With hybrid DFT (HSE06), we obtain for the (110) surface of KAuC2 in P4/mmm (12.0 Å film) a calculated bandgap energy of 2.90 eV.